Computed values

IrCoSi2 (Pmc21, No. 26) by PET-OMat-S (machine-learned potential) -> lowest optical phonon at the zone centre (negative if imaginary) 112.3 cm⁻¹
NaTlSb2Se4 (C2/m, No. 12) by SevenNet-0 (machine-learned potential) -> lowest optical phonon at the zone centre (negative if imaginary) 30.78 cm⁻¹
CdZnAsI (R3m, No. 160), -3% biaxial strain in the (0001) plane by LDA -> lowest optical phonon at the zone centre (negative if imaginary) 29.83 cm⁻¹
MgScB4 (Pmmm) by SevenNet-0 (machine-learned potential) -> lowest optical phonon at the zone centre (negative if imaginary) 168.2 cm⁻¹
CuIn4GaS8 (F-43m, No. 216) by LDA -> lowest optical phonon at the zone centre (negative if imaginary) 41.44 cm⁻¹
Fe2CoPd (P4/mmm, No. 123), -4.5% biaxial strain in the (001) plane, other dimensions held by EAM (force field) -> lowest optical phonon at the zone centre (negative if imaginary) 149.4 cm⁻¹
WO3 (Pm-3m), -3% biaxial strain in the (110) plane by rSCAN -> lowest optical phonon at the zone centre (negative if imaginary) -309.3 cm⁻¹
Pb2SnTiO6 (P4mm, No. 99) by PBEsol -> lowest optical phonon at the zone centre (negative if imaginary) 28.66 cm⁻¹, mean electronic relative permittivity 6.416, long-wavelength refractive index (mean over directions) 2.533, birefringence (extraordinary less ordinary index) -0.085